Computed values

crystal & symmetry & case & functional & remark & result \\
\hline
monoclinic (P21/c) HfO2 with Sr on 6.25% of the cation sites and W on 6.25% of the cation sites & - & stress-free, one quasi-random Hf28Sr2W2O64 cell & HSE06 on r2SCAN+rVV10 geometries & not checked against measurements & theoretical band gap (counting any defect levels) 3.8 eV \\
wurtzite AlN & P63mc & Sn on Al's site, charge 0, spin 1/2, about Cs symmetry, nucleus: N with 3 Al at 1.85 to 1.88 Å and 1 Sn at 2.16 Å, 2.16 Å from the atom with the most spin, mean of 3 alike & r2SCAN on HSE06 geometries & this charge is never the stable one & quadrupole coupling eQVzz/h of ¹⁴N 1.07 MHz; net spin on the atom (in its Voronoi cell) 0.155 electrons \\
gaseous ZrOI2 & - & name: diiodooxozirconium & binary-encounter-Bethe (BEB) theory on G0W0 levels//ωB97X-D3(BJ) & not checked against measurements & peak total electron-impact ionization cross section 16.8 Å²; electron energy at the peak of the ionization cross section 60 eV \\
α-cristobalite SiO2(101) with 4.9 Si-H per nm² & - & recoil ejection of Si from the surface, kick along the outward normal to the Si atom, which has 4 Si-O bonds to the surface and lies 2.36 Å below the highest atom, 1.63 nm² cell at 0 K & HSE06 on r2SCAN geometries & not checked against measurements & frozen-atom removal energy (to take neutral Si far away with every atom frozen) 21.45 eV \\
the reaction H2O2* → OOH* + H* on Mo(110) precovered with 10.7 O per nm² & - & 1.12 nm² cell & harmonic transition-state theory on RPBE//rev-vdW-DF2 & the layer rearranges into a lower form than its reference; a bond is so stretched that an adsorbate may be little more than its pieces; a pose with a barely broken bond is lower; includes a transfer of charge that depends on the cell, and is probably overstated; an adsorbed state may be short-lived; the layer has a lower arrangement that the search missed; only an estimate, as no saddle converged & log10 of the backward rate constant in s⁻¹ (300 °C, per site at unit coverages) -5.7 \\
gaseous SiH(OEt)2 & - & name: diethoxohydridosilicon & binary-encounter-Bethe (BEB) theory on G0W0 levels//ωB97X-D3(BJ) & this method missed its lab check & peak total electron-impact ionization cross section 18.6 Å² \\
reaction of Ta(CH$_{3}$O)$_{2}$(OH)$_{3}$ with H$_{2}$O to form Ta(CH$_{3}$O)(OH)$_{4}$ and CH$_{3}$OH in the gas phase & - & - & ωB97X-D3(BJ) & - & Ta-O distance (reacting bond in the first reactant) 1.89 Å; Ta-O Mayer bond order (reacting bond in the first reactant) 1.13; Hirshfeld charge on the Ta in the first reactant 0.87 e; H-O distance (reacting bond in the second reactant) 0.96 Å; H-O Mayer bond order (reacting bond in the second reactant) 1.00 \\
gas-phase ligand exchange Rh(C2H4)2(acac) + GeH4 → RhH(C2H4)2 + GeH3OC(CH3)(CHC(CH3)(O)) & - & acac: acetylacetonate & ωB97M-V//ωB97X-D3(BJ) & - & Eckart tunneling factor at the highest transition state (100 °C) 1; Eckart tunneling factor at the highest transition state (200 °C) 1; Eckart tunneling factor at the highest transition state (300 °C) 1; Eckart tunneling factor at the highest transition state (400 °C) 1 \\
Co substituting for Ti at the coincidence interface of C54 TiSi2(001) with Ti-terminated TiN(111) & - & area per solute 1.38 nm², commensurate at 7:19 surface cells, twist angle of 4.2°, in-plane strains of -3.1% and -3.6% in TiN, lattice axes labelled a < b < c & DFT (r2SCAN) & not checked against measurements; an idealized interface, with no sites tried inside the TiN; the host has moments that may be an artifact; the interface was relaxed in a higher electronic state; the fracture surfaces are metastable; the conductor would break within itself first & free-surface segregation energy from a substitutional site in bulk TiSi2 (negative if bound) (solute on the TiN fracture surface) -0.09 eV \\
β-gallium sesquioxide & - & Zn$_\text{Ga}$–Fe$_\text{Ga}$, charge 0, spin 2, on the Ga site with 4 O at a mean 1.84 Å and the Ga site with 6 O at a mean 2.00 Å, about C1 symmetry, nucleus: O with 3 Ga at 1.88 to 2.12 Å and 1 Fe at 1.99 Å, 1.99 Å from the atom with the most spin & r2SCAN on HSE06 geometries & - & quadrupole coupling eQVzz/h of ¹⁷O 2.13 MHz; net spin on the atom (in its Voronoi cell) 0.041 electrons \\
CH$_{3}$CHCHN(CH$_{3}$)CH$_{3}$ adsorbate on Ni$_{2}$Al$_{3}$(10$\bar{1}$1), Al-terminated & - & - & rev-vdW-DF2 & this method missed its lab check on binding energies & harmonic free energy of adsorption at 10 Pa (200 °C) -0.70 eV; harmonic free energy of adsorption at 10 Pa (300 °C) -0.39 eV; harmonic free energy of adsorption at 10 Pa (400 °C) -0.08 eV \\
SiO2 on Si0.75Ge0.25(001) strained to Si & - & Si dangling bond (backed by two Si and one Ge, a model of the Pb1 centre) with added S near the interface, 1.0 Å into the Si0.75Ge0.25 from interface 1 & hybrid DFT (HSE06) & one site in one model; the passivant also bonds to other atoms; its rebonding leaves an atom further out short of a bond; its depth differs with its charge & net spin moment (charge state +1) 0.00 μB; length of the S atom's shortest bond, to Si (charge state +1) 2.096 Å; intrinsic atomic orbital (IAO) charge of the S atom (charge state +1) -0.38 e \\
amorphous phase of In-Ga-Zn-O with 10:1:1 cation stoichiometry & - & In atom (bonded to 4 O; to 5 O without the defect; 2.56 Å from the defect) at an O vacancy holding one H (charge -1; as H on metal; the missing O was bonded to 4 In; nearest metals In at 1.7 Å, In at 1.9 Å, In at 2.6 Å, In at 2.6 Å and In at 4.0 Å) & LAK on r2SCAN geometries & such values missed their lab check, which had only other elements; a learned potential made the glass; it may ionize in a larger cell; metals trap two of the electrons, and in HSE06 such forms are almost never as stable as charge +1; the sign means little, as η is near 1 & quadrupole coupling C_Q of ¹¹⁵In 235 MHz \\
bare Ru(0001) & - & band of the skeletal bend at N bonded to two C and two Ru (mixed with the rock of CH3 bonded to N; symmetric Ru-N stretch of N bonded to two C and two Ru; the highest in wavenumber of 3 such; one mode per cell) at the reacting site before the step NMe2* → NMe* + CH3* (earlier: NMe2 is adsorbed alone), 1.0 nm² cell & r2SCAN+rVV10 & - & share of the named motion in the band 50 % \\
zirconium & P6$_{3}$/mmc, hexagonal & vacancy-assisted antimony migration, substituting for Zr, as a complex with a vacant Zr site & RPBE on r2SCAN geometries & not checked against measurements & migration barrier (within the (001) plane) 0.94 eV; upper bound on the migration barrier (in all three dimensions) 1.17 eV; top of the highest hop in which the guest moves (above the lowest guest-vacancy pair) 0.94 eV; solute-vacancy binding energy (positive if they attract) 0.22 eV \\
ordered Hf$_{0.5}$Zr$_{0.5}$O$_{2}$ & Pc, monoclinic & W$_\text{Hf}$–C$_\text{O}$, polar orthorhombic phase, Hf and Zr in alternate (001) planes, charge -1, spin 1/2, on the O site with 1 Hf and 2 Zr at a mean 2.11 Å, about C1 symmetry, nucleus: Zr with 6 O at 2.05 to 2.25 Å and 1 C at 2.22 Å, 3.17 Å from the atom with the most spin & hybrid DFT (HSE06) & hardly checked against measurements for such a metal; the isotropic part lacks core polarization & axial ⁹¹Zr hyperfine coupling b (A∥ = a + 2b) 1.13 MHz \\